DFT results

| Crystal | Space group | Case | Theory | Remark | Result |
|---|---|---|---|---|---|
| CoIrSi4 | P4/mmm | Cu substituting for Ir, 1 in 4 | SevenNet-0 (machine-learned potential) | doubtful: it relaxed to a cell whose proportions differ from the given one's by over 8% | substitution energy 1.71 eV |
| Cu₃P₂O₈ | #146 | As-on-P substitution (site 1 of 2), site fraction 1/4 | LDA | not the ground state | net spin moment of the cell 0.000 μB; largest spin moment on one atom 0.000 μB |
| Y3Ru2Au | P4/mmm | Cd substituting for Au, 1 in 4 | SOGGA | - | density of states within about 0.4 eV of the Fermi level 0.554 states/eV per atom |
| BaNi₃ | #166 | (112̄0) surface plane, 6.1-Å-thick slab | HSE06 | - | magnetic moment 0.58 μB per atom |